First-principles data

HISS gives zinc substituting for hafnium near the interface of amorphous HfO2 on amorphous InGa3Zn2O8 (d = 1.3 Å from interface 2 into a-HfO2, local coordination 6 × O) (remark: one site in one model; a metastable level in HSE06; involves a charge at which the stack's own anions bond to each other; not converged with the cell's size; a broken-symmetry spin state; the same calculation in HSE06 missed its lab check) a transition level above valence band of amorphous InGa3Zn2O8 (+2/+1) of 3.43 eV. r2SCAN predicts that nitrogen substituting for oxygen near the interface of amorphous Al2O3 on amorphous InGa3Zn2O8 (6.3 Å deep in the a-InGa3Zn2O8 layer measured from interface 1, bonded to 1 Ga, 2 In and 1 Zn) (remark: one site in one model; a metastable level in HSE06; the glass itself may hold the carrier; not converged with the cell's size; the same calculation in HSE06 missed its lab check) has a transition level above valence band of amorphous InGa3Zn2O8 (+1/0) of 1.13 eV.